Simulation summary

compound, symmetry, functional, net spin moment [μB/atom]
beryllium diphosphide, C2/c, r2SCAN+rVV10, 0.00
TaMo2, Fmmm, r2SCAN meta-GGA, 0.00
Zr4AgN2, Cmcm, r2SCAN meta-GGA, 0.00
ZnGaSbTe, Pmn2_1, r2SCAN+rVV10, 0.00
Na2ZnSnSe4, I-4, HSE06 hybrid DFT, 0.00
Mn5Fe, Cmmm, r2SCAN meta-GGA, 0.00
antimony telluride, C2/m, r2SCAN+D4, 0.00
CuCd2InSe4, Cm, r2SCAN+rVV10, 0.00